{"formula": "molybdenum hemicarbide (Mo₂C)", "sg": "Pbcn", "case": "Ta solute, element-rich limits at μi = μi(pure element) or where a vacancy formation energy reaches zero, other compounds neglected", "xc": "r²SCAN", "remark": "not checked against measurements", "equilibrium activation energy of diffusion as an interstitial, from its most stable site (Mo-rich) [eV]": 7.75, "equilibrium activation energy of diffusion as an interstitial, from its most stable site (C-rich) [eV]": 8.00}
{"formula": "titanium diboride (TiB₂)", "sg": "P6/mmm", "case": "Re solute, element-rich limits at μi = μi(pure element) or where a vacancy formation energy reaches zero, other compounds neglected", "xc": "PBEsol on r2SCAN geometries", "remark": "not checked against measurements; may not be converged with the cell's size; this route is in doubt", "equilibrium activation energy of diffusion as an interstitial, from its most stable site (Ti-rich) [eV]": 10.52, "equilibrium activation energy of diffusion as an interstitial, from its most stable site (B-rich) [eV]": 13.91}
{"formula": "TaN", "sg": "P-6m2", "case": "dissolved Os, rich limits set by the pure elements or spontaneous vacancies, ignoring other compounds", "xc": "r²SCAN", "remark": "not checked against measurements", "equilibrium activation energy of diffusion as an interstitial, from its most stable site (Ta-rich) [eV]": 9.96, "equilibrium activation energy of diffusion as an interstitial, from its most stable site (N-rich) [eV]": 12.62}
{"formula": "zirconium disilicide (ZrSi₂)", "sg": "Cmcm", "case": "Mo solute, element-rich limits at μi = μi(pure element) or where a vacancy formation energy reaches zero, other compounds neglected", "xc": "RPBE on r2SCAN geometries", "remark": "not checked against measurements", "equilibrium activation energy of diffusion as an interstitial, from its most stable site (Zr-rich) [eV]": 3.43, "equilibrium activation energy of diffusion as an interstitial, from its most stable site (Si-rich) [eV]": 4.13}
{"formula": "RhSi", "sg": "Pnma", "case": "dissolved Zn, rich limits set by the pure elements or spontaneous vacancies, ignoring other compounds", "xc": "PBEsol on r2SCAN geometries", "remark": "not checked against measurements", "equilibrium activation energy of diffusion as an interstitial, from its most stable site (Rh-rich) [eV]": 3.16, "equilibrium activation energy of diffusion as an interstitial, from its most stable site (Si-rich) [eV]": 2.61}
{"formula": "divanadium nitride (V₂N)", "sg": "P-31m", "case": "Na solute, element-rich limits at μi = μi(pure element) or where a vacancy formation energy reaches zero, other compounds neglected", "xc": "optB86b-vdW on r2SCAN geometries", "remark": "not checked against measurements", "equilibrium activation energy of diffusion as an interstitial, from its most stable site (V-rich) [eV]": 4.43, "equilibrium activation energy of diffusion as an interstitial, from its most stable site (N-rich) [eV]": 6.08}
{"formula": "molybdenum monophosphide (MoP)", "sg": "P-6m2", "case": "In solute, element-rich limits at μi = μi(pure element) or where a vacancy formation energy reaches zero, other compounds neglected", "xc": "r²SCAN", "remark": "not checked against measurements", "equilibrium activation energy of diffusion as an interstitial, from its most stable site (Mo-rich) [eV]": 7.83, "equilibrium activation energy of diffusion as an interstitial, from its most stable site (P-rich) [eV]": 7.28}
{"formula": "Mo3Si", "sg": "Pm-3n", "case": "dissolved Nb, rich limits set by the pure elements or spontaneous vacancies, ignoring other compounds", "xc": "r²SCAN", "remark": "not checked against measurements", "equilibrium activation energy of diffusion as an interstitial, from its most stable site (Mo-rich) [eV]": 9.46, "equilibrium activation energy of diffusion as an interstitial, from its most stable site (Si-rich) [eV]": 9.90}
{"formula": "TaC", "sg": "Fm-3m", "case": "dissolved Re, rich limits set by the pure elements or spontaneous vacancies, ignoring other compounds", "xc": "optB86b-vdW on r2SCAN geometries", "remark": "not checked against measurements", "equilibrium activation energy of diffusion as an interstitial, from its most stable site (Ta-rich) [eV]": 9.40, "equilibrium activation energy of diffusion as an interstitial, from its most stable site (C-rich) [eV]": 9.99}
{"formula": "columbium carbide (NbC)", "sg": "Fm-3m", "case": "Be solute, element-rich limits at μi = μi(pure element) or where a vacancy formation energy reaches zero, other compounds neglected", "xc": "r²SCAN", "remark": "not checked against measurements; this route is in doubt", "equilibrium activation energy of diffusion as an interstitial, from its most stable site (Nb-rich) [eV]": 3.36, "equilibrium activation energy of diffusion as an interstitial, from its most stable site (C-rich) [eV]": 3.30}
{"formula": "zirconium boride (ZrB₂)", "sg": "P6/mmm", "case": "Ag solute, element-rich limits at μi = μi(pure element) or where a vacancy formation energy reaches zero, other compounds neglected", "xc": "RPBE on r2SCAN geometries", "remark": "not checked against measurements; may not be converged with the cell's size; this route is in doubt", "equilibrium activation energy of diffusion as an interstitial, from its most stable site (Zr-rich) [eV]": 9.29, "equilibrium activation energy of diffusion as an interstitial, from its most stable site (B-rich) [eV]": 10.61}
{"formula": "titanium(III) nitride (TiN)", "sg": "Fm-3m", "case": "Be solute, element-rich limits at μi = μi(pure element) or where a vacancy formation energy reaches zero, other compounds neglected", "xc": "RPBE on r2SCAN geometries", "remark": "not checked against measurements", "equilibrium activation energy of diffusion as an interstitial, from its most stable site (Ti-rich) [eV]": 4.11, "equilibrium activation energy of diffusion as an interstitial, from its most stable site (N-rich) [eV]": 5.87}